DFT results

Task: estimate the r2SCAN result for LaPtSb in #186.
Answer: crystal density 9.87 g/cm³, decomposition energy (negative if stable) -98 meV per atom and total DOS at the Fermi energy 0.21 per eV per atom

Q: What does r2SCAN give for NaCu₃HfS₄ in #215?
A: The magnetization M is 0.00 μB per atom.

Q: What does PBE give for LiCu3HfSe4 in P-43m?
A: The atomic volume is 22.2 Å^3/atom.

Q: What does HSE06 give for K3Sb2Cl9 in P321?
A: The calculated energy gap is 3.04 eV.

Task: estimate the r²SCAN+U result for NaCrB₂O₅ in #2.
Answer: maximum local magnetic moment 2.35 μ_B, magnetisation μ0M 0.00 T and energy of the lowest non-ferromagnetic order relative to the ferromagnetic state -3 meV per magnetic atom

Task: estimate the HSE06 result for Cs₂NaInI₆ in #225.
Answer: calculated minimum direct energy gap 1.57 eV

Task: estimate the r²SCAN+U+rVV10 result for InVBr₃ in #167.
Answer: magnetization M 0.00 μB per atom

Task: estimate the r2SCAN result for LiOsO₂F₂ in #13.
Answer: atomic volume 11.0 Å^3/atom

Task: estimate the GW (G0W0 from r²SCAN) result for IrSe₂Br in #29 (start: r²SCAN).
Answer: calculated energy gap 1.89 eV

Task: estimate the r²SCAN+rVV10 result for TeOF2 in P41 (gap: HSE06, wavelength: 589, thickness: 500).
Answer: calculated EP at the smallest direct gap 1.24 eV

Task: estimate the derived from the RPA on formation and cohesion (on PBEsol's orbitals) result for Li₅Ca₃MnN₆ in #11.
Answer: RPA formation energy per N atom -1.61 eV

Q: What does r²SCAN+rVV10 give for Mn₂PN₃ in #1?
A: The E_form is -0.70 eV per atom.

Q: What does r²SCAN+U give for Na3Ni2SbO6 in C2/m?
A: The maximum local magnetic moment is 1.70 μ_B, the magnetisation μ0M is 0.00 T and the energy of the lowest non-ferromagnetic order relative to the ferromagnetic state is -2 meV per magnetic atom.

Q: What does r²SCAN linear response, Monte Carlo give for RbFePdF6 in P4/nmm?
A: The Curie temperature from linear response is 542 K.

Task: estimate the r2SCAN result for CoHfF₆ in #225.
Answer: crystal density 4.48 g/cm³, decomposition energy (negative if stable) 24 meV per atom and energy of cohesion 5.41 eV per atom

Q: What does r2SCAN give for SrOs₂Sb₂ in #139 (spin-paired calculation)?
A: The calculated energy gap is 0.00 eV.

Task: estimate the r2SCAN result for Tl3TaS4 in R32.
Answer: crystal density 5.63 g/cm³, decomposition energy (negative if stable) 25 meV per atom and energy of cohesion 4.05 eV per atom

Q: What does PBE give for YMgCo4 in F-43m?
A: The magnetization M is 0.81 μB per atom.

Task: estimate the HSE06 result for aluminum oxybromide in #29.
Answer: calculated energy gap 4.26 eV

Task: estimate the r2SCAN result for EuNi₂Ir₃ in #191.
Answer: maximum local magnetic moment 6.57 μ_B, magnetisation μ0M 0.74 T, absolute spin polarisation at the Fermi level 45 % and energy of the lowest non-ferromagnetic order relative to the ferromagnetic state 10 meV per magnetic atom

Q: What does r2SCAN give for LaTiOsO₆ in #149?
A: The magnetization M is 0.00 μB per atom.

Task: estimate the r²SCAN+U result for strontium iron tungstate in #12.
Answer: E_form -2.67 eV per atom

Q: What does PBE give for CrV₂O₃ in #123?
A: The atomic volume is 9.9 Å^3/atom.

Task: estimate the r²SCANh result for CuAl₂AsN₄ in #82.
Answer: calculated minimum direct energy gap 2.67 eV and crystal density 4.88 g/cm³